DFT results

Crystal	Space group	System	Theory	Remark	Result
LaMg10Pd2	#2	neutral V_Mg defect (10-fold site), 26-atom cell, from the pure elements	PET-OMAD-S (machine-learned potential)	-	defect formation enthalpy ΔH_f 0.70 eV
Co7Cu	#44	-	EAM (force field)	-	frequency of the lowest Γ-point optical mode (negative values denote imaginary frequencies) 92.81 cm-1
ScIr2Ga4	R-3m	Zn substituting for Ga (10-fold site), 1 in 16	mBEEF	doubtful: it includes the strain energy of another functional's geometry	substitution energy E_sub 0.56 eV
Al2As2InSb	#156	Zn_In defect (next to 1 As and 3 Sb), 1 in 8	DFT (LDA)	doubtful: it includes the strain energy of another functional's geometry	substitution energy E_sub -0.43 eV
GeNiTa	#189	neutral V_Ni defect, 27-atom cell	r²SCAN-L	-	DOS near E_F (about ±0.4 eV) 0.613 states/eV per atom
(101) Ag7Cu3 surface	#123	8.5 Å film	r²SCAN+SOC	-	calculated bandgap 0.00 eV
HfNiAl5	P4/mmm	Sc substituting for Hf, 1 in 4	r²SCAN+rVV10	-	substitution energy E_sub -0.46 eV
S2Ta	#166	Sn_Ta defect, 1 in 8	DFT-PBEsol	doubtful: it includes the strain energy of another functional's geometry	substitution energy E_sub 3.76 eV
BaFe2Al9	P6/mmm	neutral Al vacancy (2-fold site), 24-atom cell	DFT-PBEsol	-	DOS near E_F (about ±0.4 eV) 0.630 states/eV per atom; DOS spin polarization near E_F -11.24 %; cell spin magnetic moment 1.766 μB; largest local spin magnetic moment μ_spin 1.099 μB
ZrPdSn	Pnma	-	DFT-PBEsol	-	DOS near E_F (about ±0.4 eV) 0.675 states/eV per atom
PtRu	#187	neutral V_Pt defect, 36-atom cell	DFT-r2SCAN	-	average outward movement of the atoms coordinating the defect site -0.070 Å; greatest distance moved by any host atom 0.094 Å
AlMoNbTi	#99	Si_Al defect, 1 in 8	DFT-PBEsol	-	DOS near E_F (about ±0.4 eV) 0.566 states/eV per atom
(11-20) AsCaCu surface	#187	10.2 Å film	mBEEF	doubtful: it includes the strain energy of another functional's geometry	E_surf 0.99 J/m2
Ga2SiSe	I-42d	(110) surface, 4.0 Å film	r²SCAN+rVV10	-	calculated minimum direct band gap 1.713 eV
Al2PZr6	#189	-	DFT (LDA)	-	DOS near E_F (about ±0.4 eV) 1.054 states/eV per atom
(110) Ru5Ta4Zn surface	#123	8.9 Å film	DFT-PBEsol	-	E_surf 2.34 J/m2